Task: estimate the revPBE result for CaHf2W2S6 (P4/mmm).
Answer: density of states within about 0.4 eV of the Fermi energy 0.308 states/eV per atom

Q: What does r2SCAN meta-GGA give for B2Fe3Ni (Cmcm) (-2% isotropic strain within the (001) plane)?
A: The density of states within about 0.4 eV of the Fermi energy is 0.488 states/eV per atom, the degree of spin polarisation around E_F is -36.14 %, the largest on-site spin moment is 2.493 Bohr magnetons, the total energy per atom referenced to zero strain is 10.27 meV per atom and the average in-plane stress (tensile positive) is -9.599 GPa.

Q: What does DFT (PBE) give for C2Rh6ScSe2 (Pm)?
A: The density of states within about 0.4 eV of the Fermi energy is 0.601 states/eV per atom.

Q: What does GFN1-xTB (tight binding) give for TaSi5C6 (P3m1)?
A: The density of states within about 0.4 eV of the Fermi energy is 0.228 states/eV per atom, the G_Hill is 102.0 GPa, the isotropic Young's modulus in the Voigt–Reuss–Hill (VRH) scheme is 259.2 GPa, the stiffness matrix element C11 is 350.5 GPa, the stiffness matrix element C12 is 124.0 GPa and the stiffness matrix element C13 is 87.74 GPa.

Q: What does PW91 give for Co2Hf3Si3 (Cmcm) (+2% biaxial (001) strain at constant perpendicular cell length)?
A: The density of states within about 0.4 eV of the Fermi energy is 0.731 states/eV per atom.

Q: What does optB88-vdW give for Mo2NbS8W (P3m1) (remark: doubtful)?
A: The density of states within about 0.4 eV of the Fermi energy is 0.189 states/eV per atom.

Q: What does DFT (PBEsol) give for CoO4Ti2 (Fd-3m)?
A: The density of states within about 0.4 eV of the Fermi energy is 0.701 states/eV per atom, the degree of spin polarisation around E_F is -56.71 % and the largest on-site spin moment is 2.099 Bohr magnetons.

Task: estimate the DFT-LDA result for MoNbSe8W2 (Pmm2) (uniaxial [001] strain of -2.4%) (remark: doubtful: the average over energy may be far from the value at the Fermi level itself, and can even change the other way).
Answer: density of states within about 0.4 eV of the Fermi energy 0.276 states/eV per atom

Task: estimate the DFT (PBE) result for MoO4W (P21/c) (in the WVO4 lattice).
Answer: density of states within about 0.4 eV of the Fermi energy 0.504 states/eV per atom, degree of spin polarisation around E_F -3.35 % and largest on-site spin moment 0.614 Bohr magnetons

Q: What does DFT (PBEsol) give for Cd3Pb2Se6Zn (P4/mmm) (at 0.5 gigapascals)?
A: The density of states within about 0.4 eV of the Fermi energy is 0.197 states/eV per atom.

Task: estimate the DFT (PBEsol) result for CSi11 (P3m1).
Answer: density of states within about 0.4 eV of the Fermi energy 0.090 states/eV per atom

Task: estimate the r2SCAN meta-GGA result for Fe2MnNi9 (Cmmm) (at 6 gigapascals).
Answer: density of states within about 0.4 eV of the Fermi energy 0.527 states/eV per atom, degree of spin polarisation around E_F -45.89 % and largest on-site spin moment 3.562 Bohr magnetons

Task: estimate the r2SCAN meta-GGA result for CsK2 (P63/mmc).
Answer: density of states within about 0.4 eV of the Fermi energy 0.795 states/eV per atom

Task: estimate the DFT (PBE) result for W5Si3 (I4/mcm) (+2% uniaxial strain along [001], other dimensions held).
Answer: density of states within about 0.4 eV of the Fermi energy 0.583 states/eV per atom

Task: estimate the DFT (PBEsol) result for MnNi3O4 (P2/m) (-1% biaxial strain in the (001) plane).
Answer: density of states within about 0.4 eV of the Fermi energy 0.416 states/eV per atom, total energy per atom referenced to zero strain 1.834 meV per atom and average in-plane stress (tensile positive) -3.324 GPa

Task: estimate the r2SCAN meta-GGA result for NbS8W3 (P-6m2) (at 1.5 gigapascals) (remark: doubtful).
Answer: density of states within about 0.4 eV of the Fermi energy 0.180 states/eV per atom

Task: estimate the DFT (PBEsol) result for KNb4O5F (P4/mmm) (+1.8% shear strain between [100] and [001]).
Answer: density of states within about 0.4 eV of the Fermi energy 0.237 states/eV per atom, total energy per atom referenced to zero strain 0.724 meV per atom and τ 0.995 GPa

Task: estimate the DFT (PBEsol) result for In3N2P (P3m1).
Answer: density of states within about 0.4 eV of the Fermi energy 0.100 states/eV per atom

Q: What does r2SCAN meta-GGA give for RhTe2 (Pa-3)?
A: The density of states within about 0.4 eV of the Fermi energy is 0.617 states/eV per atom.

Measurements on unstrained Mn3GaN (cubic, Pm-3m) find an ordered moment of 2.34 μB (for Mn, 4.2 K).
Q: What does DFT (PBEsol) give for Mn3GaN (P4/mmm) (+1.5% biaxial strain in the (001) plane) (remark: not the ground state)?
A: The density of states within about 0.4 eV of the Fermi energy is 0.908 states/eV per atom, the largest on-site spin moment is 1.666 Bohr magnetons, the total energy per atom referenced to zero strain is 5.859 meV per atom and the average in-plane stress (tensile positive) is 6.085 GPa.

Q: What does PW91 give for AlC3TaZr (C2/m)?
A: The density of states within about 0.4 eV of the Fermi energy is 0.213 states/eV per atom and the relative energy E_rel (reference: Imm2 ordering) is 13.05 meV per atom.

Q: What does MS2 give for Te (P4/mmm)?
A: The density of states within about 0.4 eV of the Fermi energy is 0.571 states/eV per atom.

Q: What does LAK give for TiNbAlC (P-3m1) (P-3m1 order with 17% unlike pairs)?
A: The density of states within about 0.4 eV of the Fermi energy is 0.328 states/eV per atom.

Q: What does DFT (PBE) give for Ge3Pt8Si5 (Pm) (+1% isotropic strain within the (001) plane)?
A: The density of states within about 0.4 eV of the Fermi energy is 0.271 states/eV per atom, the total energy per atom referenced to zero strain is 1.944 meV per atom and the average in-plane stress (tensile positive) is 2.235 GPa.